First-principles data

We ran r²SCAN on a Ga atom (bonded to 4 O; 2.82 Å from the defect) at interstitial H (charge -1; as H on metal; nearest metals Ga at 1.6 Å, In at 2.5 Å, Ga at 2.7 Å, Ga at 2.8 Å and In at 3.5 Å) in In-Ga-O in the amorphous phase (In:Ga at. ratio 1:2) (remark: not checked against measurements; a learned potential made the glass; usually not the lowest form at this charge; includes a lasting rearrangement of the glass; without the cell's charged background, about 0.2 eV higher per unit of positive charge; with the core hole its sign may differ) and found that its Ga 1s BE shift (initial state only) vs. mean Ga BE of the defect-free film is -0.16 eV and its defect-induced initial-state shift in the Ga 1s binding energy of the same atom is -0.02 eV.
We ran r²SCAN on a Ga atom (bonded to 5 O; to 4 O without the defect; 2.69 Å from the defect) at interstitial H (charge +1; as a hydroxyl; nearest metals Ga at 2.4 Å, Ga at 2.5 Å, Ga at 2.7 Å, Ga at 3.0 Å and Ga at 3.5 Å) in Ga2O3 (amorphous) (remark: not checked against measurements; a learned potential made the glass; includes a lasting rearrangement of the glass; without the cell's charged background, about 0.2 eV higher per unit of positive charge; with the core hole its sign may differ) and found that its Ga 1s BE shift (initial state only) vs. mean Ga BE of the defect-free film is 0.19 eV and its defect-induced initial-state shift in the Ga 1s binding energy of the same atom is 0.07 eV.